First-principles data

Calculations on Nb3VS10 (Pm) with rVV10 (remark: doubtful: the cell and its end members may not have kept one structure) yield a mixing energy relative to V2S5 and Nb2S5 in the P21/m structure of 11.33 meV atom⁻¹.